DFT results

Compound  Space group  Case  Method  Remark  Radial force constant for the shortest Fe–C contact (counting C atoms neighbouring Fe or its unrelaxed site) [eV/Å²]  Fe–C bond-stretching force constant k (2nd–3rd closest C among the neighbours of Fe and of its original site) [eV/Å²]  Fe–Si stretching force constant for the 3 nearest Si atoms among the neighbors of Fe and of its initial site [eV/Å²]  Longitudinal spring constant between iron and its 4th through 5th nearest silicon atoms among the neighbors of its relaxed and initial positions [eV/Å²]  Radial force constant for the 6th shortest Fe–Si contact (counting Si atoms neighbouring Fe or its unrelaxed site) [eV/Å²]  Radial force constant for the 7th shortest Fe–Si contact (counting Si atoms neighbouring Fe or its unrelaxed site) [eV/Å²]
3C-silicon carbide  F-43m  Fe_C center, +1 charge state, spin 1/2, Fe relaxed to an interstitial-like position next to its vacated site  PBEsol  from a small supercell, whose images affect the defect strongly; rough, as it relaxed to another structure than r2SCAN's; that move may be an artifact of one k-point; sensitive to a small gap between the defect's levels  9.1  7.9  9.2  4.7  3.4  0.5